First-principles data

With HSE06, we obtain for Ca on Hf's site next to La on Hf's site in monoclinic HfO2 (P21/c) (remark: the host may rearrange around Ca_Hf–La_Hf(0); the host may rearrange around Ca_Hf(0); the host may rearrange around La_Hf(+2)) an E_b (energy cost of separating the pair) for Fermi level at the host's own trapped hole's level of 0.54 eV.
With PBE0, we obtain for a pair made of a titanium substitutional on zirconium and a strontium substitutional on zirconium (TiZr–SrZr) in baddeleyite (O2Zr) an E_b (energy cost of separating the pair) for (Sr_{Zr}-Ti_{Zr})′′ from Sr_{Zr}′′ + Ti_{Zr}^{×} of 0.51 eV and an E_b (energy cost of separating the pair) for (Sr_{Zr}-Ti_{Zr})′′′ from Sr_{Zr}′′ + Ti_{Zr}′ of -0.13 eV.
Calculations on a pair made of a fluorine interstitial and a phosphorus substitutional on silicon (F_{i}–P_{Si}) in α-quartz O2Si (P3221) with HSE06 (remark: P_Si–F_i(0) is lower with its parts further apart; F_i can rearrange into a lower defect) yield an E_b (energy cost of separating the pair) for Fermi energy at mid-gap of 1.12 eV and an E_b (energy cost of separating the pair) for neutral defects of 5.47 eV.
Calculations on F on O's site next to Mg on Ga's site in beta-Ga2O3 (C2/m) with PBE0 yield an E_b (energy cost of separating the pair) for (F_{O}-Mg_{Ga})^{•} from F_{O}^{•} + Mg_{Ga}^{×} of 0.44 eV and an E_b (energy cost of separating the pair) for (F_{O}-Mg_{Ga})^{×} from F_{O}^{•} + Mg_{Ga}′ of 0.75 eV.
With HSE06, we obtain for Zn on Al's site next to interstitial Cu in alpha-Al2O3 (R-3c) (remark: the host may rearrange around Zn_Al–Cu_i(-2); Zn_Al–Cu_i can rearrange into a lower defect; the host may rearrange around Cu_i(-1)) an E_b (energy cost of separating the pair) for (Zn_{Al}-Cu_{i})′′ from Zn_{Al}′ + Cu_{i}′ of 0.16 eV.
Calculations on As on Si's site next to P on Si's site in 4H-SiC (P63mc) with r2SCAN yield an E_b (energy cost of separating the pair) for (As_{Si}-P_{Si})^{••} from As_{Si}^{•} + P_{Si}^{•} of -0.45 eV.
With HSE06, we obtain for a pair made of the oxygen vacancy and a scandium substitutional on hafnium (VO–ScHf) in HfO4Zr (Pc) (an ordered alloy) an E_b (energy cost of separating the pair) for (Sc_{Hf}-V_{O})^{••} from Sc_{Hf}^{×} + V_{O}^{••} of 0.47 eV, an E_b (energy cost of separating the pair) for (Sc_{Hf}-V_{O})^{•} from Sc_{Hf}′ + V_{O}^{••} of 0.77 eV, an E_b (energy cost of separating the pair) for (Sc_{Hf}-V_{O})^{×} from Sc_{Hf}′ + V_{O}^{•} of 0.44 eV, an E_b (energy cost of separating the pair) for (Sc_{Hf}-V_{O})′ from Sc_{Hf}′ + V_{O}^{×} of 0.02 eV, an E_b (energy cost of separating the pair) for (Sc_{Hf}-V_{O})′′ from Sc_{Hf}′ + V_{O}′ of -0.20 eV and an E_b (energy cost of separating the pair) for (Sc_{Hf}-V_{O})′′′ from Sc_{Hf}′ + V_{O}′′ of -0.28 eV.